Simulation summary

## dissociation of adsorbed SiH2I2 into adsorbed SiH2I and I on Ni/Si-terminated NiSi(111) at a preadsorbed Si coverage of 2.6 nm⁻², slab cell with a surface area of 1.16 nm²
rev-vdW-DF2 results
remark: this method missed its lab check on clean surfaces' barriers
activation barrier from the adsorbed reactant: 0.42 eV
reverse activation barrier from the separately adsorbed products: 1.33 eV
energy of the transition state relative to the gas-phase reactant: -0.19 eV

## surface step CHCHCHC* ⟶ CHCHCH* + C* on the silicon-terminated (112) facet of tetragonal MoSi2
r²SCAN+rVV10//rev-vdW-DF2 results
remark: the same calculation in rev-vdW-DF2 missed its lab check
activation barrier from the adsorbed reactant: 1.95 eV